MgPbSSe (R3m) / GW (G0W0@PBE) / calculated band gap 1.34 eV
Sn₃ZrS₈, freestanding sheet, +2.4% in-plane biaxial strain / HSE06 / calculated smallest direct gap 1.955 eV
Zr₂Hf₂C₃N (R3̄m, rhombohedral), biaxially strained by -1.2% in the (0001) plane / PBEsol / density of states within about 0.2 eV of the Fermi level 0.175 states/eV per atom / energy relative to the unstrained cell 6.441 meV/atom / mean in-plane stress, positive in tension -6.920 GPa
PbSiGe₂ (P4̄m2, tetragonal) / LDA (remark: doubtful) / density of states within about 0.2 eV of the Fermi level 0.097 states/eV per atom
Li6Hf2O7 (C2/c) / SevenNet-0+D3(BJ) (machine-learned potential) / volume 10.2 Å³ per atom
GaIn₃ (Cmmm, orthorhombic) / PET-OMAD-S (machine-learned potential) (remark: doubtful: it relaxed to a cell whose proportions differ from the given one's by over 8%) / energy of formation 0.03 eV per atom
HgPdRbCsI₆ (P4/nmm, tetragonal) / HSE06 / calculated band gap 1.90 eV
B₂NP (Pmm2, orthorhombic) / SevenNet-0+D3(BJ) (machine-learned potential) (remark: doubtful: it relaxed to a cell whose proportions differ from the given one's by over 8%) / volume 12.6 Å³ per atom
VNb₄TaN₆ (P6̄, hexagonal), uniaxially strained by +1% along [11̄00] / LDA / calculated band gap 0.00 eV
PtMnGe (P4₂/mmc, tetragonal) / PBEsol / volume 17.2 Å³ per atom
SnSiO₄ (Cmmm, orthorhombic), shear strain of +2.25% between the [001] and [010] directions / GW (G0W0@PBE) / calculated band gap 4.31 eV
Sb₂STe₂ (R3m, rhombohedral), at 6 GPa / PBE+D3 (remark: doubtful: the gap is so narrow that the bands may be crossed or inverted) / calculated smallest direct gap 0.084 eV